First-principles data

crystal  symmetry  case  method  result
AuRb3O2  #167  Ag_Au, on 1 of 4 sublattice sites  PBE  computed maximum bandgap in the neighbourhood of the Fermi energy 1.832 eV; computed HOMO-LUMO gap 1.832 eV
GaScY2N4  #160  v_Y⁰ (site 1 of 2), pure-element reservoirs, 32-atom supercell  PBEsol  defect formation energy 8.9 eV
SnSi2Ge3(100) surface  #31  8.2 Å film with H-terminated surfaces  PBE  VBM depth below vacuum 4.6 eV
Al6Co  -  (001) film, approximately 13 Å thick  PBE  lattice constant a 2.788 Å; unit cell dimension b 11.96 Å; average nearest-neighbor distance ⟨dNN⟩ 2.596 Å; height difference Δz between the highest and lowest atoms 11.83 Å